Task: estimate the DFT-PBEsol result for a (010) film of NaGaO2 (about 7 Å thick, with Cu for the outermost Na).
Answer: average nearest-neighbor distance ⟨d_NN⟩ 1.855 Å, thickness between the outermost atoms 6.128 Å and d_NN between a substituted site and the rest of the film 1.807 Å